First-principles data

W3Pt6CoCu2 [Cmmm]; EAM (force field); shear modulus (Hill average) 48.01 GPa; Young's modulus (Hill average) 133.0 GPa; highest zone-centre vibration of the computed cell 206.6 cm⁻¹; energy of mixing from WPt2Cu and WPt2Co in the P4/mmm structure 0.817 meV/atom; Poisson's ratio (Hill average) 0.385; longitudinal speed of sound in a polycrystal 3.785 km/s
PtCd5 [Cmmm]; r2SCAN; bulk modulus 85 GPa